Calculated properties

4H-silicon carbide, (O_C–N_C) defect complex, 4H polytype, charge 0, spin 1/2, on the hexagonal site of C and the quasi-cubic site of C, about Cs symmetry, nucleus: C with 4 Si at 1.86 to 1.89 Å, 4.46 Å from the atom with the most spin, mean of 2 alike; DD-PBE0 on HSE06 geometries (remark: this charge is never the stable one); ¹³C Fermi contact term a 16.3 MHz; anisotropic ¹³C HFC A_aniso (A∥ = A_iso + 2A_aniso) 0.70 MHz; net unpaired spin inside the atomic Voronoi polyhedron 0.010 electrons
C (carbon) (Fd3̄m), (Cᵢ–Cᵢ) defect complex, charge -1, spin 1/2, about C1 symmetry, nucleus: C with 3 C at 1.28 to 1.41 Å, part of the defect, 2.36 Å from the atom with the most spin; HSE06; ¹³C Fermi contact term a 2.48 MHz; anisotropic ¹³C HFC A_aniso (A∥ = A_iso + 2A_aniso) 0.65 MHz; net unpaired spin inside the atomic Voronoi polyhedron 0.000 electrons; p-projected spin magnetization within the atom's PAW sphere -0.003 electrons